Computed values

Li-Ni compound LiNi (R-3m), on the lattice of MgNi
functional: vdW-DF-C09
remark: doubtful: the average over energy may be far from the value at the Fermi level itself, and can even change the other way
density of states within about 0.2 eV of the Fermi energy: 1.155 states/eV per atom

TiSi2C3 (Imm2)
functional: DFT-PBEsol
remark: doubtful
hole effective mass m<sub>h</sub>* harmonically averaged over directions: 1.446 m₀

niobium zinc aluminum nitride (Nb<sub>4</sub>ZnAlN<sub>2</sub>) (P-6m2)
functional: PBEsol+DMFT
largest long-lived d-shell local moment in the paramagnetic state: 0.144 μB
maximum instantaneous local moment of a d shell: 1.719 μB
effective mass enhancement: 1.119

Ca-In-Au-Al compound CaInAuAl (Cmc2<sub>1</sub>)
functional: r2SCAN+SOC
heat of formation: -0.64 eV per atom

TaIrCoNi (I-4m2), on the lattice of TaIrPtNi
functional: optB86b-vdW
net spin moment: 0.25 μB per atom

Cd<sub>3</sub>STe<sub>2</sub> (Imm2), -3% biaxial strain in the (001) plane, other dimensions held
functional: DFT-r2SCAN
E(ε) − E(0): 18.73 meV per atom
⟨σ<sub>∥</sub>⟩ (tension positive): -3.378 GPa

nickel lead oxide (NiPbO<sub>3</sub>) (R-3)
functional: DFT-r2SCAN
lowest Γ-point phonon frequency excluding acoustic modes (imaginary reported as negative): 86.44 1/cm

PbAg<sub>2</sub>SiTe<sub>4</sub> (I-42m)
functional: DD-RSH-CAM
calculated E<sub>g</sub>: 0.83 eV

Pt-Au compound PtAu<sub>4</sub> (I4/m), +1.5% biaxial strain in the (100) plane
functional: DFT-HSE06
volume per atom: 17.1 Å3/atom

Hf3Al4B2 (R32)
functional: RPA@r2SCAN
remark: doubtful: the cell and its end members may not have kept one structure
ΔE<sub>mix</sub> vs. P6/mmm HfB<sub>2</sub> and P6/mmm HfAl<sub>2</sub>: 364.7 meV per atom

AlB4N5 (R3m), at 5 GPa
functional: DFT-r2SCAN
ΔV/V: -1.469 %

Hf-Pd-Cu compound Hf<sub>2</sub>PdCu (P4/mmm)
functional: DFT-PBEsol
volume per atom: 17.0 Å3/atom